Computed values

crystal  symmetry  case  method  result
chalcopyrite silver aluminium sulfide  -  Hg incorporated on the Al sublattice, 1-in-8 replacement  DFT-r2SCAN  unit-cell parameter a 5.717 Å; length of lattice vector c 10.56 Å; average bond length at the dopant site (4 nearest neighbors) 2.528 Å; change in cell volume per atom 1.945 %
SnRh2RuSc4  R-3m  Zn incorporated on the Sn sublattice, 1-in-4 replacement  DFT-r2SCAN  unit-cell parameter a 4.619 Å; length of lattice vector c 22.94 Å; average bond length at the dopant site (14 nearest neighbors) 3.041 Å; change in cell volume per atom -1.500 %
Ni8Si  I4/mmm  -  DFT-PBEsol  unit-cell parameter a 7.315 Å; length of lattice vector c 3.480 Å
Ga2In2S3Te  Pm  -  DFT-r2SCAN  unit-cell parameter a 4.943 Å; lattice constant b 3.918 Å; length of lattice vector c 10.40 Å
MoBaO3  P63/mmc  Sc incorporated on the Mo sublattice, 1-in-8 replacement  DFT-r2SCAN  unit-cell parameter a 5.849 Å; length of lattice vector c 9.423 Å; average bond length at the dopant site (6 nearest neighbors) 2.095 Å; change in cell volume per atom 1.195 %
GaSc2Te  Cmcm  -  DFT-r2SCAN  unit-cell parameter a 4.107 Å; lattice constant b 22.26 Å; length of lattice vector c 3.964 Å; density 5.265 g/cc; nearest-neighbor distance averaged over all atoms 2.800 Å; minimum distance between any two atoms 2.619 Å
Pt2ZrS2Se4  P3m1  -  r²SCAN+D3(BJ)  unit-cell parameter a 3.688 Å; length of lattice vector c 16.50 Å
Hf2BN  Cmcm  -  DFT-r2SCAN  unit-cell parameter a 3.336 Å; lattice constant b 18.52 Å; length of lattice vector c 3.179 Å
Pt2RhFe5  I4/mmm  Ag incorporated on the Rh sublattice, 1-in-4 replacement  DFT-PBEsol  unit-cell parameter a 5.282 Å; length of lattice vector c 7.359 Å; average bond length at the dopant site (12 nearest neighbors) 2.663 Å; change in cell volume per atom 1.007 %
AgAu2Pd9  P4/mmm  In incorporated on the Au sublattice, 1-in-4 replacement  DFT-PBEsol  unit-cell parameter a 3.924 Å; length of lattice vector c 11.81 Å; average bond length at the dopant site (12 nearest neighbors) 2.783 Å; change in cell volume per atom 0.462 %
B3P2Sb  Imm2  Ge substituting for B (next to 3 P and 1 Sb), 1 in 27  DFT-r2SCAN  unit-cell parameter a 3.395 Å; lattice constant b 10.15 Å; length of lattice vector c 4.806 Å; average bond length at the dopant site (4 nearest neighbors) 2.313 Å; change in cell volume per atom 2.076 %
GaIn7PAs7  P1  -  DFT-r2SCAN  unit-cell parameter a 4.254 Å; lattice constant b 7.369 Å; length of lattice vector c 14.62 Å
IrFeCaP2  I-4m2  -  DFT-r2SCAN  unit-cell parameter a 3.916 Å; length of lattice vector c 9.827 Å
ZnCu2GeTe4  I-4  In incorporated on the Cu sublattice (site 1 of 2), 1-in-10 replacement  DFT-r2SCAN  unit-cell parameter a 6.090 Å; length of lattice vector c 12.11 Å; average bond length at the dopant site (4 nearest neighbors) 2.807 Å; change in cell volume per atom 3.231 %
Bi2Au2CaBa  C2/m  -  DFT-r2SCAN  unit-cell parameter a 8.404 Å; lattice constant b 4.852 Å; length of lattice vector c 8.758 Å; density 9.200 g/cc; nearest-neighbor distance averaged over all atoms 3.034 Å; mean bond length at the Bi site for 3-fold coordination 2.822 Å
ordered Sn0.375Si0.625  P-4m2  -  DFT-r2SCAN  unit-cell parameter a 4.147 Å; length of lattice vector c 11.76 Å